β-Sr2SiO4 in P21/c, (001) surface by r²SCAN → valence band maximum below the vacuum level 4.46 eV